Simulation summary

According to DFT (r2SCAN), the TlHgCl3(010) surface (Pnma) (4.3 Å thick layer) has a valence band maximum below the vacuum level of 7.3 eV. According to DFT (PBEsol), the In3AlN2As2(010) surface (Cm) (5.5 Å thick layer) has a valence band maximum below the vacuum level of 5.0 eV. According to rVV10, an isolated sheet of Mo3S2Se4 (Cm) (1L) (remark: doubtful) has a valence band maximum below the vacuum level of 5.4 eV. At the DFT (r2SCAN) level, the (010) surface of NaAuSe2 (P21/c) (16.7 Å film) shows a valence band maximum below the vacuum level of 5.0 eV. At the DFT-LDA level, the (010) surface of InAlBP3 (Imm2) (3.7 Å film) shows a valence band maximum below the vacuum level of 4.9 eV. According to DFT (PBEsol), the CsTbS2(11-20) surface (R-3m) (4.1 Å thick layer) has a valence band maximum below the vacuum level of 3.7 eV. According to hybrid DFT (HSE06), the YAgSSe(100) surface (P21) (12.5 Å thick layer) has a valence band maximum below the vacuum level of 5.7 eV. According to DFT-LDA, an isolated sheet of PtS2 (P63mc) (4 monolayers) (remark: doubtful) has a valence band maximum below the vacuum level of 5.9 eV.